First-principles data

| Compound | Symmetry | Method | Lowest optical phonon at the zone centre (negative if imaginary) [cm⁻¹] |
|---|---|---|---|
| BVO$_{4}$ | I4$_{1}$/amd, tetragonal | LDA | 131.4 |
| Sc2BiSe | R-3m | HSE06 | 121.0 |